{"formula": "V10Mn", "sg": "C2/m", "xc": "SevenNet-l3i5 (machine-learned potential)", "formation energy [eV per atom]": -0.06}
{"formula": "Cs4IrO4", "sg": "C2/m", "xc": "SevenNet-0 (machine-learned potential)", "formation energy [eV per atom]": -1.19}